First-principles data

We ran DFT (PBEsol) on Ca2HfZrO6 (P4/mmm) and found that its formation energy is -3.29 eV per atom. When Sn5GeSi4 (Imm2) is calculated with DFT (LDA), the formation energy is 0.11 eV per atom. We ran PBE+U on CoNiW2O8 (C2/m) and found that its formation energy is -1.89 eV per atom. We ran SCAN on BaAl2ZrO6 (P4/mmm) and found that its formation energy is -3.26 eV per atom.